At the HISS level, N_O defect near the interface between amorphous Al2O3 and the amorphous In3GaZn2O8 beneath it (mixed Ga/In/Zn coordination (1/1/2), 6.9 Å inside a-In3GaZn2O8 from interface 1) (remark: one site in one model; a metastable level in HSE06; the same calculation in HSE06 missed its lab check) shows a (0/-1) charge transition level above the a-In3GaZn2O8 VBM of 1.60 eV.
According to HISS, indium interstitial close to the amorphous HfO2/amorphous In3GaZn2O8 interface (5.3 Å into the amorphous HfO2 from interface 1, bonded to 6 O at charge +3, bonded to 1 Hf + 4 O at charge +1) (remark: one site in one model; one charge is only metastable; includes a wider rearrangement of the stack; the defect moves or rebonds away from this site; not converged with the cell's size; its depth differs with its charge; the same calculation in HSE06 missed its lab check) has a (+3/+2) charge transition level above the a-In3GaZn2O8 VBM of 3.23 eV.